NbMo2Si6 in C222, -2% biaxial strain in the (001) plane | r2SCAN | DOS near E_F (about ±0.2 eV): 0.282 states/eV per atom | ΔE vs. the undeformed cell: 16.12 meV atom⁻¹ | ⟨σ_∥⟩ (tension positive): -9.800 GPa
Tl2ZrBr5I in I4mm, fixed Cs2ZrBr5I cell | HSE06 | lowest zone-center optical phonon frequency (negative if imaginary): -25.03 cm-1
Ca2ZrMnO6 in Fm-3m | PBEsol (remark: not the ground state) | Poisson's ratio (Hill): 0.375
Hf2VTiN4 in Pmm2 | SevenNet-0 (machine-learned potential) | lowest zone-center optical phonon frequency (negative if imaginary): 84.26 cm-1
Ag2Hg2P2Se5S3 in P1 | PBEsol | longitudinal sound velocity v_l (polycrystalline): 3.095 km s⁻¹ | transverse wave speed c_T in a polycrystalline solid: 1.667 km s⁻¹ | Θ_D (elastic): 194.7 K
W2S3Te in Pm | optPBE-vdW | computed lowest direct bandgap: 1.435 eV
SnHfSi2O8 in P2/m | r2SCAN | electron band mass: 0.58 mₑ
Na3BiS4 in I-43m | PBEsol (remark: doubtful) | average ε_∞: 6.802 | mean long-wavelength refractive index: 2.608